With DFT (r2SCAN), we obtain for a tetragonal Ra3Er2O5Cl2(001) slab [I4/mmm] (remark: 4f levels left out) a semilocal electron affinity of 1.09 eV and a semilocal ionisation energy of 5.54 eV. With r²SCAN+rVV10, we obtain for a rhombohedral Pb4GeTe5(10-110) slab [R-3m] (remark: the crystal distorts in a learned potential) a semilocal electron affinity of 3.71 eV and a semilocal ionisation energy of 4.55 eV. With r²SCAN+rVV10, we obtain for a monoclinic K2CdSiS4(100) slab [C2] (remark: the crystal distorts in a learned potential) a semilocal electron affinity of 2.98 eV and a semilocal ionisation energy of 6.22 eV. With r²SCAN+rVV10, we obtain for the (001) surface of Na2Cd(SO4)2 [C2/c] a semilocal electron affinity of 2.29 eV and a semilocal ionisation energy of 7.13 eV. With r²SCAN+rVV10, we obtain for a tetragonal Li2PbGeS4(101) slab [I-42m] a semilocal electron affinity of 2.93 eV and a semilocal ionisation energy of 5.53 eV. Calculations on a monoclinic Ag2HgSiTe2Se2(100) slab [C2] with r²SCAN+rVV10 yield a semilocal electron affinity of 4.30 eV and a semilocal ionisation energy of 4.91 eV. With r²SCAN+rVV10, we obtain for a rhombohedral Al4C3(0001) slab a semilocal electron affinity of 2.49 eV and a semilocal ionisation energy of 4.17 eV. Calculations on a tetragonal RbBa2Ta3O10(001) slab [P4/mmm] with r²SCAN+rVV10 yield a semilocal electron affinity of 2.80 eV and a semilocal ionisation energy of 5.24 eV. With r²SCAN+rVV10, we obtain for the (001) surface of BaCrF5 [P212121] a semilocal electron affinity of 1.98 eV and a semilocal ionisation energy of 5.52 eV. Calculations on a monoclinic SbSe2(001) slab [C2/m] with r²SCAN+rVV10 yield a semilocal electron affinity of 4.15 eV and a semilocal ionisation energy of 4.91 eV. With r²SCAN+rVV10, we obtain for a perovskite LaLuO3(100) slab a semilocal electron affinity of 0.99 eV and a semilocal ionisation energy of 5.66 eV. Calculations on the (100) surface of NaLiTe [Pnma] with r²SCAN+rVV10 (remark: about 0.9 eV more on a face of like energy) yield a semilocal electron affinity of 0.52 eV and a semilocal ionisation energy of 3.62 eV. Calculations on a tetragonal Ba3TiO5(101) slab [I4/mcm] with r²SCAN+rVV10 (remark: about 2.0 eV less on a face of like energy) yield a semilocal electron affinity of 1.23 eV and a semilocal ionisation energy of 4.33 eV. With r²SCAN+rVV10, we obtain for a monoclinic ScV3O9(021) slab [P2_1/m] (remark: about 0.4 eV less on a face of like energy; the crystal distorts in a learned potential) a semilocal electron affinity of 6.93 eV and a semilocal ionisation energy of 8.10 eV. With r²SCAN+rVV10, we obtain for a monoclinic Cu2HgGeTeS3(110) slab [Cm] (remark: from the mean of two faces 0.7 eV apart; about 0.4 eV more on a face of like energy; a learned potential puts a cut that couldn't be used 0.08 J/m² lower) a semilocal electron affinity of 4.62 eV and a semilocal ionisation energy of 4.84 eV. Calculations on the (100) surface of Na2ZnBr4 [Pnma] with r²SCAN+rVV10 yield a semilocal electron affinity of 3.20 eV and a semilocal ionisation energy of 7.64 eV. Calculations on an orthorhombic Zn2GeO4(210) slab [Pnma] with r²SCAN+rVV10 yield a semilocal electron affinity of 5.19 eV and a semilocal ionisation energy of 7.84 eV. Calculations on a monoclinic MnMo2Se4(20-1) slab [C2/m] with r²SCAN+rVV10 (remark: about 0.4 eV less on a face of like energy) yield a semilocal electron affinity of 4.27 eV and a semilocal ionisation energy of 4.58 eV. With r²SCAN+rVV10, we obtain for a tetragonal MgCdSn2P4(110) slab [I-4] (remark: about 0.5 eV less on a face of like energy) a semilocal electron affinity of 4.00 eV and a semilocal ionisation energy of 5.54 eV. With r²SCAN+rVV10, we obtain for a chalcopyrite MgSiAs2(110) slab [I-42d] a semilocal electron affinity of 3.88 eV and a semilocal ionisation energy of 5.33 eV. Calculations on a tetragonal Ag2GaAlSe4(101) slab [I-4] with r²SCAN+rVV10 yield a semilocal electron affinity of 4.36 eV and a semilocal ionisation energy of 5.75 eV. With DFT (r2SCAN), we obtain for an orthorhombic ZnSiO3(100) slab [Cmme] a semilocal electron affinity of 2.83 eV and a semilocal ionisation energy of 6.86 eV. With DFT (r2SCAN), we obtain for a monoclinic GaAlO3(100) slab [C2/m] a semilocal electron affinity of 3.07 eV and a semilocal ionisation energy of 7.06 eV. With DFT (r2SCAN), we obtain for an orthorhombic LaScO3(100) slab [Pnma] a semilocal electron affinity of 1.68 eV and a semilocal ionisation energy of 6.20 eV. With DFT (r2SCAN), we obtain for the (010) surface of TmCuMo2O8 [P2/c] (remark: about 1.3 eV more on a face of like energy; 4f levels left out) a semilocal electron affinity of 4.47 eV and a semilocal ionisation energy of 5.43 eV. Calculations on a tetragonal SrNdCoO4(110) slab [I4mm] with DFT (r2SCAN) (remark: about 0.6 eV less on a face of like energy; 4f levels left out) yield a semilocal electron affinity of 4.44 eV and a semilocal ionisation energy of 4.98 eV. Calculations on the (11-20) surface of HgGa4As4S [R3m] with r²SCAN+rVV10 yield a semilocal electron affinity of 4.52 eV and a semilocal ionisation energy of 5.26 eV. With r²SCAN+rVV10, we obtain for a tetragonal Cd3BeSe4(110) slab [I-42m] a semilocal electron affinity of 4.35 eV and a semilocal ionisation energy of 6.01 eV. Calculations on the (311) surface of GeSi7 [P-43m] with r²SCAN+rVV10 yield a semilocal electron affinity of 4.41 eV and a semilocal ionisation energy of 4.95 eV. Calculations on an orthorhombic MgHg2Se3(010) slab [Imm2] with r²SCAN+rVV10 yield a semilocal electron affinity of 5.59 eV and a semilocal ionisation energy of 6.08 eV. With r²SCAN+rVV10, we obtain for an orthorhombic YAsTe(101) slab [Pnma] a semilocal electron affinity of 3.87 eV and a semilocal ionisation energy of 4.23 eV. Calculations on a tetragonal Zn2SiTe4(101) slab [I-42m] with r²SCAN+rVV10 yield a semilocal electron affinity of 3.95 eV and a semilocal ionisation energy of 5.49 eV.